DFT results

Calculations on GeAt2 [R-3m] with r2SCAN+rVV10 shifted to the HSE06 gap yield a refractive index at long wavelengths of 3.10, an electronic permittivity of 9.60, a refractive index at 589 nm of 3.72, a birefringence at long wavelengths of 0.122, a birefringence at 589 nm of 0.289 and an onset of direct absorption at 1 per μm of 2.07 eV.

Calculations on Pd3Se2S [P42/mbc] with r2SCAN shifted to the HSE06 gap yield a refractive index at long wavelengths of 4.05, an electronic permittivity of 16.4, a refractive index at 589 nm of 4.96, a birefringence at long wavelengths of 0.112, a birefringence at 589 nm of 0.047 and an onset of direct absorption at 1 per μm of 1.23 eV.

Calculations on lithium silver vanadium oxide (LiAg2VO4) [I-4] with r2SCAN shifted to the HSE06 gap yield a refractive index at long wavelengths of 2.11, an electronic permittivity of 4.47, a refractive index at 589 nm of 2.20, a birefringence at long wavelengths of 0.058, a birefringence at 589 nm of 0.071 and a Abbe number of 18.

Calculations on KZn4AsP2 [R-3m] with r2SCAN shifted to the HSE06 gap yield a refractive index at long wavelengths of 3.13, an electronic permittivity of 9.79, a refractive index at 589 nm of 3.82, a birefringence at long wavelengths of 0.228, a birefringence at 589 nm of 0.513 and an onset of direct absorption at 1 per μm of 1.47 eV.

Calculations on C11H10N2O3 [P21/m] with r2SCAN+rVV10 shifted to the HSE06 gap yield a refractive index at long wavelengths of 1.88, an electronic permittivity of 3.53, a refractive index at 589 nm of 2.00, a birefringence at long wavelengths of 0.771, a birefringence at 589 nm of 1.002 and an onset of direct absorption at 1 per μm of 3.35 eV.

Calculations on cesium uranium chloride (CsUCl5) [C2/c] with r2SCAN+U shifted to the HSE06 gap yield a refractive index at long wavelengths of 1.70, an electronic permittivity of 2.88, a refractive index at 589 nm of 1.73, a birefringence at long wavelengths of 0.058, a birefringence at 589 nm of 0.063 and a Abbe number of 33.

Calculations on rubidium indium neptunium sulfide (Rb3InNp2S6) [C2/m] with r2SCAN+rVV10 shifted to the HSE06 gap yield a refractive index at long wavelengths of 2.61, an electronic permittivity of 6.82, a refractive index at 589 nm of 1.63, a birefringence at long wavelengths of 0.680, a birefringence at 589 nm of 1.021 and an onset of direct absorption at 1 per μm of 1.27 eV.

With r2SCAN+rVV10 shifted to the HSE06 gap, we obtain for BaCaAsF [P4/nmm] a refractive index at long wavelengths of 2.35, an electronic permittivity of 5.52, a refractive index at 589 nm of 2.63, a birefringence at long wavelengths of 0.003, a birefringence at 589 nm of 0.077 and an onset of direct absorption at 1 per μm of 2.43 eV.